When zircon-type scandium vanadate (I4_1/amd) is calculated with DFT (r2SCAN), the net spin moment is 0.00 μB per atom.
We ran DFT (r2SCAN) on CuRh2Se2S2 (F-43m) and found that its net spin moment is 0.00 μB per atom.
When SnCu3 (P6_3/mmc) is calculated with DFT (r2SCAN), the net spin moment is 0.00 μB per atom.
When Zr4RbO2N3 (P-3m1) is calculated with DFT (r2SCAN), the net spin moment is 0.00 μB per atom.
When Ir2GaAl (Fm-3m) is calculated with DFT (r2SCAN), the net spin moment is 0.00 μB per atom.
We ran DFT (r2SCAN) on ZrHf2C2F2 (R-3m) and found that its net spin moment is 0.00 μB per atom.
We ran DFT (r2SCAN) on Ni2FeTe (I4/mmm) (remark: the magnetic order is undecided) and found that its net spin moment is 0.00 μB per atom.
When GaPtMg2 (F-43m) is calculated with DFT (r2SCAN), the net spin moment is 0.00 μB per atom.
We ran HSE06+D3 on TeS (P3_221) and found that its net spin moment is 0.00 μB per atom.
We ran DFT (r2SCAN) on PdSO4 (palladium sulfate) (C2/c) and found that its net spin moment is 0.00 μB per atom.
We ran DFT (r2SCAN) on Ta2K3As4O12Cl (P-3) and found that its net spin moment is 0.00 μB per atom.
When Sr4As2S (I-42d) is calculated with r2SCAN+rVV10, the net spin moment is 0.00 μB per atom.
We ran r2SCAN+rVV10 on B2 osmium monosilicide and found that its net spin moment is 0.00 μB per atom.
When ordered Nb2Se0.5S0.5 (P4mm) is calculated with DFT (r2SCAN), the net spin moment is 0.00 μB per atom.
We ran r2SCAN+U on AlBeLa3O7 (P6_3) and found that its net spin moment is 0.00 μB per atom.
When Pb3TiO5 (Pmc21) is calculated with DFT (r2SCAN), the net spin moment is 0.00 μB per atom.
When Cu4Ni15Fe (P4/n) is calculated with DFT (r2SCAN) (remark: the magnetic order is undecided), the net spin moment is 0.68 μB per atom.
We ran DFT (r2SCAN) on ZrPdSb (Pnma) and found that its net spin moment is 0.00 μB per atom.
We ran DFT (r2SCAN) on ScZr5O6 (P-6) and found that its net spin moment is 0.00 μB per atom.
When Ni16V3Ta3Si7 (Fmm2) is calculated with DFT (r2SCAN), the net spin moment is 0.05 μB per atom.
We ran DFT (r2SCAN) on Al8Cu3Ni (Pm-3m) and found that its net spin moment is 0.00 μB per atom.
We ran DFT (r2SCAN) on IrZr6Te2 (P-62m) and found that its net spin moment is 0.00 μB per atom.
We ran r2SCAN+rVV10 on Rb2ClF·2H2O (Pmm2) and found that its net spin moment is 0.00 μB per atom.
We ran r2SCAN+rVV10 on InAg3F6 (P4_2/mcm) and found that its net spin moment is 0.00 μB per atom.
We ran r2SCAN+rVV10 on WMg3N4 (Pmn2_1) and found that its net spin moment is 0.00 μB per atom.
When YRu2B2 (Fddd) is calculated with DFT (r2SCAN), the net spin moment is 0.00 μB per atom.
We ran DFT (r2SCAN) on Fe2Mn3Ge2Si (Ibam) and found that its net spin moment is 1.63 μB per atom.
We ran DFT (r2SCAN) on Tb2Pd2Sn (P4/mbm) (remark: 4f moments left out) and found that its net spin moment is 0.00 μB per atom.
We ran DFT (r2SCAN) on PbAl3Au2 (P-3m1) and found that its net spin moment is 0.00 μB per atom.
When Ga3AlN4 (Pmn21) is calculated with DFT (r2SCAN), the net spin moment is 0.00 μB per atom.
We ran DFT (r2SCAN) on Zr2FeAl3 (R-3m) and found that its net spin moment is 0.28 μB per atom.
We ran HSE06+D3 on CsLiZn2Al2Te6 (C2221) and found that its net spin moment is 0.00 μB per atom.